Simulation summary

According to PBE, a two-dimensional structure of WNbS₄ (+2% uniaxial strain in its plane, at right angles to a shortest lattice vector, other dimensions held) has a work function of 5.9 eV.
At the PBEsol level, a two-dimensional structure of ReMoS₂Se₂ (-0.75% biaxial strain in its plane) (remark: doubtful) shows a work function of 4.1 eV.
At the PBEsol level, a two-dimensional structure of GeSSe (remark: doubtful) shows a work function of 5.9 eV.
At the revPBE level, a sheet of HfTe2 shows a work function of 4.5 eV.
At the PBE level, a two-dimensional structure of ordered ReS₁.₅Se₀.₅ (remark: doubtful) shows a work function of 4.7 eV.
At the PBEsol level, a two-dimensional structure of TaFeSe₄ (+2.4% uniaxial strain along a shortest lattice vector) shows a work function of 4.9 eV.
At the LDA level, a two-dimensional structure of VWSe₃Te (remark: doubtful) shows a work function of 5.6 eV.
According to r²SCAN+SOC, a sheet of LuTe3 (remark: doubtful) has a work function of 5.3 eV.
According to rSCAN, a sheet of TiSnSe4 has a work function of 6.0 eV.
According to revPBE, a two-dimensional structure of CoTe₂ (cobalt ditelluride) (+1% biaxial strain in its plane) has a work function of 4.8 eV.
According to PBE, a two-dimensional structure of HgSnTeSe (-0.75% uniaxial strain in its plane, at right angles to a shortest lattice vector) (remark: doubtful) has a work function of 4.6 eV.
According to rSCAN, a two-dimensional structure of TiSSe (remark: doubtful) has a work function of 5.5 eV.
At the r2SCAN level, a sheet of TiSeTe (remark: doubtful) shows a work function of 5.1 eV.
At the PBE level, a sheet of NbWS2Se2 (remark: doubtful) shows a work function of 5.4 eV.
According to PBE, a two-dimensional structure of VTiSe₂Te₂ (+1% biaxial strain in its plane) (remark: doubtful) has a work function of 4.7 eV.
At the PBEsol level, a sheet of Hf2TiSe6 (-1% uniaxial strain in its plane, at right angles to a shortest lattice vector) shows a work function of 5.3 eV.
According to PBEsol, a two-dimensional structure of ReSSe (remark: doubtful) has a work function of 4.3 eV.
According to PBEsol, a sheet of PdTaNbS6 (+4% biaxial strain in its plane) has a work function of 5.7 eV.
According to PBE, a two-dimensional structure of ReMoV₂S₈ has a work function of 5.8 eV.
At the HSEsol level, a two-dimensional structure of ZnAl₂S₄ (zinc thioaluminate) (remark: doubtful) shows a work function of 3.3 eV.
At the LAK level, a two-dimensional structure of WS₂ (tungsten disulphide) (+3% biaxial strain in its plane) shows a work function of 6.0 eV.
At the PBE level, a two-dimensional structure of TiWSe₃Te (remark: doubtful) shows a work function of 5.4 eV.
At the r²SCAN+SOC level, a sheet of MoSnS2Se2 shows a work function of 5.7 eV.
According to PBEsol, a two-dimensional structure of ordered W₀.₅Mo₀.₅Te₂ (+2.4% biaxial strain in its plane) has a work function of 4.6 eV.